{"formula": "W at the coincidence interface of Ir(111) with N-terminated wurtzite AlN(000-1)", "case": "substituting on the most compressed Ir site, one solute atom per 0.77 nm², matched at 4:3 surface cells, rotated by 30°, AlN strained by 1% and 1%", "xc": "DFT (r2SCAN)", "remark": "not checked against measurements; an idealized interface, with no sites tried inside the AlN", "impurity segregation energy with respect to the substitutional position in bulk Ir (negative = attractive) [eV]": -0.13}
{"formula": "copper segregated at the Ir(111)∥Ti(0001) coincidence interface", "case": "one solute atom per 1.02 nm², with Ti strained 2.7% and 2.7% to fit a 16:13 surface-cell match at 13.9° rotation", "xc": "RPBE", "remark": "not checked against measurements; an idealized interface, with no sites tried inside the Ti; the interface's composition is only metastable; a lower structure may exist", "E_seg,min (from a bulk Ir substitutional site, negative if bound) [eV]": -0.30}